Computed values

* In2NP (P-4m2): hybrid DFT (HSE06) calculated smallest direct gap 0.183 eV
* Si2CGe (Pmn21): PET-MAD-S 1.6 (machine-learned potential) volume 15 Å³/atom
* YTe (P-6m2): SCAN density of states within about 0.2 eV of the Fermi level 1.291 states/eV per atom, mean Fermi velocity 2.838 10⁵ m/s
* WGeSi (Cm): PET-OMat-S (machine-learned potential) shear modulus (Hill average) 136.4 GPa, Young's modulus (Hill average) 328.8 GPa
* Ni5Au3 (I4/mmm), (110) biaxial strain, ε∥ = -3%, ε⊥ = 0: DFT (LDA) calculated band gap 0.0 eV
* Pt2CoRuSi4 (Pm): PET-OMat-S (machine-learned potential) lowest optical phonon at the zone centre (negative if imaginary) 84.25 cm⁻¹
* BaSrTi2O6 (P4/mmm), at 3 GPa: DFT-PBE volume 12 Å³/atom
* MgAgP (P-62m): PET-OMat-S (machine-learned potential) elastic constant C44 12.14 GPa
* NaNi3GeSi (Imm2): DFT-PBE energy of formation -0.3 eV/atom
* K2ClI (P4/mmm), under an applied pressure of 1 GPa: DFT-PBEsol volume 30 Å³/atom
* GeSi9C2 (P3m1), (0001) in-plane biaxial strain of +0.75%: GFN1-xTB (tight binding) density of states within about 0.4 eV of the Fermi level 0.068 states/eV per atom, energy relative to the unstrained cell 1.111 meV/atom, mean in-plane stress, positive in tension 1.322 GPa
* GaAlNAs (Pmm2), cell parameters taken from GaAlNP: DFT-PBEsol mean distance to the nearest neighbour 2.052 Å, mean distance from the As site to its 4 nearest neighbours 2.331 Å
* LaScAl2O6 (I-42m): DFT-PBEsol hole mass (harmonic mean over directions) 1.026 m_e
* WMoS2Se2 (Pm): PBE+D3(BJ) volume 19 Å³/atom
* TiBiO3 (Pm-3m): DFT-PBEsol (remark: without LO-TO splitting) top optical phonon 546 cm-1
* CsNaF2 (P4/mmm): DFT-PBEsol volume 22 Å³/atom